DFT results

Nb4CrCN4 (R3m, No. 160) was studied in r²SCAN+rVV10, where its E_form equals -1.03 eV/atom. CrPtTe4 (P2/m, No. 10) was studied in GGA-PBE (remark: doubtful: it includes the strain energy of another functional's geometry), where its E_form equals -0.34 eV/atom.